Simulation summary

Mo in Im-3m, cubic, (100) cleavage through a layer of interstitial B, 2.52 B atoms/nm² (1 per 4 primitive surface cells), charge-neutral supercell, cleaved between atomic layers 1.58 Å apart / r²SCAN (remark: not checked against measurements; r2SCAN probably overstates the clean faces' magnetism) / E_seg per B atom (bulk → relaxed cleavage surface, negative values weaken cohesion): -2.79 eV / relaxed (W_sep − W_sep,pure)/W_sep,pure: -16.5 % / relaxed work of separation W_sep (both surfaces combined): 5.68 J/m^2
Rh in Fm-3m, cubic, (111) cleavage through a layer of interstitial B, 4.0 B atoms/nm² (1 per 4 primitive surface cells), charge-neutral supercell, cleaved between atomic layers 2.19 Å apart / RPBE on rescaled r2SCAN geometries (remark: not checked against measurements; may be of another magnetic state) / E_seg per B atom (bulk → relaxed cleavage surface, negative values weaken cohesion): 0.05 eV / relaxed (W_sep − W_sep,pure)/W_sep,pure: 0.8 % / relaxed work of separation W_sep (both surfaces combined): 3.68 J/m^2
Co in P6_3/mmc, hexagonal, (0001) cleavage through a layer of interstitial B, 4.78 B atoms/nm² (1 per 4 primitive surface cells), charge-neutral supercell, cleaved between atomic layers 1.98 Å apart / r2SCAN+rVV10 on rescaled PBEsol geometries (remark: not checked against measurements; a lower form of the guests in the crystal wasn't tried) / E_seg per B atom (bulk → relaxed cleavage surface, negative values weaken cohesion): -0.01 eV / relaxed (W_sep − W_sep,pure)/W_sep,pure: -0.1 % / relaxed work of separation W_sep (both surfaces combined): 5.07 J/m^2
TaN in P-6m2, hexagonal, decohesion at a (10-10) layer of boron atoms substituting for nitrogen, WC structure type, 2.95 B/nm² = 1 per 4 primitive 2D cells, no net cell charge, interplanar spacing at the cut 1.70 Å, terminations N and Ta on the two faces / r²SCAN (remark: not checked against measurements; r2SCAN probably overstates the clean faces' magnetism; the clean faces are a reconstruction, which may need heat to form) / E_seg per B atom (bulk → relaxed cleavage surface, negative values weaken cohesion): -0.05 eV / relaxed (W_sep − W_sep,pure)/W_sep,pure: -0.6 % / relaxed work of separation W_sep (both surfaces combined): 4.15 J/m^2